First-principles data

Formula; Symmetry; Case; Functional; Remark; Total magnetization of the cell [μ_B]; max. atomic spin moment ms [μ_B]
β-MgMoO4; -; Mn dopant on a Mo site (site 2 of 2), 1 in 4; DFT (r2SCAN); -; 1; 0.785
tetragonal perovskite SrHfO3; -; Ag dopant on a Sr site, 1 in 6; DFT (PBEsol); -; 0.998; 0.176
cubic perovskite CsVF3; -; neutral vacancy on the Cs sublattice, 40-atom cell; DFT-LDA; doubtful; 0.000; 2.589
pyrochlore Y2V2O7; -; In dopant on a vanadium site, 1 in 8; hybrid DFT (HSE06); -; 6; 0.877
LaLuSc2O6; Imm2; N substituting for O (site 3 of 3), 1 in 18; DFT (r2SCAN); -; 1; 0.716
tetragonal ordered TiPtGe0.25Si0.75; I-42m; neutral antisite Ti on the Pt sublattice, 24-atom cell; GAM; doubtful: the moment doesn't fit the electron count, so bands are partly filled on this k-mesh; 4.249; 1.133
rhombohedral CrGa2AlO6; R3; neutral vacancy on the Ga sublattice (site 2 of 2), 40-atom cell; DFT (r2SCAN); -; 9; 2.180
tetragonal CoPd5As; P4/mmm; neutral vacancy on the Pd sublattice (12-fold site), 28-atom cell; DFT (r2SCAN); -; 0.236; 2.496
PuCl3; P63/m; neutral He interstitial, 24-atom cell; DFT (PBEsol); -; 30; 4.734
monoclinic Na2MgZrSe4; P2/m; neutral vacancy on the Se sublattice (next to 2 Mg, 3 Na and 1 Zr), 32-atom cell; DFT (r2SCAN); -; 0.001; 0.001
trigonal InSiTe3; P-31m; W dopant on a Te site, 1 in 18; r2SCAN+rVV10; doubtful: the moment doesn't fit the electron count, so bands are partly filled on this k-mesh; 0.997; 0.851
half-Heusler LiZnAs; F-43m; neutral native As interstitial, 48-atom cell; DFT (r2SCAN); -; 1; 0.184
Al4PAs3; I-42m; neutral Al-on-As antisite (site 2 of 2), 64-atom cell; DFT (PBEsol); -; 2; 0.332
monoclinic LaScO3; P21/m; neutral vacancy on the La sublattice, 30-atom cell; DFT (r2SCAN); -; 3; 0.739
cubic perovskite SrFeO3; Pm-3m; S substituting for O, 1 in 24; hybrid DFT (HSE06); -; 32.11; 3.653
rhombohedral CaLaAsSe; R3m; neutral vacancy on the Se sublattice, 28-atom cell; DFT (PBEsol); doubtful: the moment doesn't fit the electron count, so bands are partly filled on this k-mesh; 1.327; 0.045
edgarite (Nb3FeS6); P6322; neutral Nb vacancy (site 1 of 2), 40-atom cell; hybrid DFT (HSE06); -; 17.25; 3.697
rhombohedral La4Ti3O12; R-3; Au dopant on a Ti site (site 1 of 2), 1 in 6; r2SCAN+D3(BJ)-ATM; -; 1; 0.357
Mn2HfSnO6; R3; In substituting for Mn (6-fold site), 1 in 8; DFT (r2SCAN); doubtful: the moment doesn't fit the electron count, so bands are partly filled on this k-mesh; 4.519; 4.302
triclinic MgCu2P2O8; P1; neutral vacancy on the Cu sublattice (site 2 of 2), 26-atom cell; r2SCAN+D4; -; 1; 0.834
monoclinic Zn3Ta2O8; C2/c; As dopant on a Zn site (site 1 of 2), 1 in 6; DFT (r2SCAN); -; 0.999; 0.380
MgCd5S6; R3; Sb substituting for S (site 4 of 4), 16.7% Sb; SOGGA; doubtful; 0.401; 0.094
tetragonal scheelite BiVO4; I41/a; Ag dopant on a vanadium site, 1 in 4; DFT (PBEsol); doubtful; 0.267; 0.064
trigonal ordered In0.375Ga0.625Sb; P3m1; neutral vacancy on the In sublattice (site 3 of 3), 48-atom cell; hybrid DFT (HSE06); doubtful; 1; 0.118